First-principles data

Within ωB97M-V//r²SCAN+rVV10, the reaction [C5HF6O2]* + HfCl4 → Cl* + [C5HF6O2]HfCl3* at a full inhibitor layer of hexafluoroacetylacetone (enol) (bound by Hhfac + OH* → C5HO2F6* + H2O; 2.5 per nm²), less one molecule per cell, on amorphous HfO2 surface with an OH density of 6.7 nm⁻² (in-plane cell area 1.19 nm²) (remark: not checked against measurements; in the adsorbed product the ligand only bridges to the surface; one patch of a glass that a learned potential made; the reference layer relaxed to a lower form) is found to have a reaction energy (from the separated reactants to the adsorbed products) of -1.11 eV.